Simulation summary

spinel CdCr2Se4 (Fd-3m), neutral Se_{i}, 28-atom supercell by DFT-LDA (remark: doubtful: the moment doesn't fit the electron count, so bands are partly filled on this k-mesh) => theoretical E_gap (HOMO-LUMO) 0.000 eV
WCrSe4 (P-6m2), neutral Cr vacancy, 24-atom cell by DFT-LDA (remark: doubtful: the moment doesn't fit the electron count, so bands are partly filled on this k-mesh) => theoretical E_gap (HOMO-LUMO) 0.000 eV
Sn3Si3N8 (P-6), neutral N vacancy (next to 1 Si), 28-atom cell by HSE06 hybrid DFT => theoretical E_gap (HOMO-LUMO) 0.000 eV
Al2SeS (P-6m2), Pb substituting for Al (next to 1 Al and 3 S), 1 in 16 by HSE06 hybrid DFT => theoretical E_gap (HOMO-LUMO) 0.000 eV